orthorhombic Al5CaCu2 [Immm], (100)-oriented surface, top layer Al5CaCu2, then Al5CaCu2 by DFT-r2SCAN -> outward relaxation of surface Ca atoms relative to the slab center -0.07 Å, outward relaxation of surface Cu atoms relative to the slab center -0.06 Å, outward relaxation of surface Al atoms relative to the slab center 0.01 Å